{"formula": "SbSe", "sg": "Imm2", "xc": "r2SCAN+rVV10", "remark": "metallic, and in good metals electrons carry most of the heat", "bulk modulus divided by modulus of rigidity": 2.13, "vl [km/s]": 2.79, "shear-wave speed cs [km/s]": 1.50, "average sound velocity [km/s]": 1.68, "θ_Debye [K]": 162, "lower limit of lattice thermal conductivity [W/m·K]": 0.34}
{"formula": "V7Ni", "sg": "I4/mmm", "xc": "DFT (r2SCAN)", "remark": "metallic, and in good metals electrons carry most of the heat", "bulk modulus divided by modulus of rigidity": 3.14, "vl [km/s]": 6.40, "shear-wave speed cs [km/s]": 3.03, "average sound velocity [km/s]": 3.41, "θ_Debye [K]": 433, "lower limit of lattice thermal conductivity [W/m·K]": 1.3}
{"formula": "Sc3NbRu4", "sg": "I4/mmm, #139", "xc": "DFT (r2SCAN)", "remark": "metallic, and in good metals electrons carry most of the heat", "bulk modulus divided by modulus of rigidity": 2.11, "vl [km/s]": 5.98, "shear-wave speed cs [km/s]": 3.22, "average sound velocity [km/s]": 3.60, "θ_Debye [K]": 424, "lower limit of lattice thermal conductivity [W/m·K]": 1.1}
{"formula": "MgGa2Te2Se2", "sg": "P1, #1", "xc": "r2SCAN+rVV10", "bulk modulus divided by modulus of rigidity": 1.87, "vl [km/s]": 3.54, "shear-wave speed cs [km/s]": 1.98, "average sound velocity [km/s]": 2.20, "θ_Debye [K]": 215, "lower limit of lattice thermal conductivity [W/m·K]": 0.45}
{"formula": "Er8CoGa3", "sg": "P6_3mc, #186", "xc": "DFT (r2SCAN)", "remark": "metallic, and in good metals electrons carry most of the heat", "bulk modulus divided by modulus of rigidity": 1.82, "vl [km/s]": 3.44, "shear-wave speed cs [km/s]": 1.94, "average sound velocity [km/s]": 2.15, "θ_Debye [K]": 223, "lower limit of lattice thermal conductivity [W/m·K]": 0.49}
{"formula": "FeRhSe2", "sg": "P-4m2", "xc": "r2SCAN+rVV10", "remark": "metallic, and in good metals electrons carry most of the heat", "bulk modulus divided by modulus of rigidity": 1.83, "vl [km/s]": 3.33, "shear-wave speed cs [km/s]": 1.87, "average sound velocity [km/s]": 2.08, "θ_Debye [K]": 228, "lower limit of lattice thermal conductivity [W/m·K]": 0.53}
{"formula": "Ga2CrSbO8", "sg": "Cmmm", "xc": "r2SCAN+U", "bulk modulus divided by modulus of rigidity": 1.97, "vl [km/s]": 7.86, "shear-wave speed cs [km/s]": 4.33, "average sound velocity [km/s]": 4.82, "θ_Debye [K]": 663, "lower limit of lattice thermal conductivity [W/m·K]": 2.0}
{"formula": "TiAgZn", "sg": "P4/nmm, #129", "xc": "DFT (r2SCAN)", "remark": "metallic, and in good metals electrons carry most of the heat", "bulk modulus divided by modulus of rigidity": 2.78, "vl [km/s]": 4.61, "shear-wave speed cs [km/s]": 2.27, "average sound velocity [km/s]": 2.55, "θ_Debye [K]": 301, "lower limit of lattice thermal conductivity [W/m·K]": 0.80}